Computed values

alpha-LiBi, (110) facet, 14.2 Å thick layer by PBEsol (remark: doubtful) => surface energy 0.5 J/m2
ordered W0.5Mo0.5Si2 in Cmmm, orthorhombic, (100) facet, 6.8 Å thick layer by PBE => work function 4.3 eV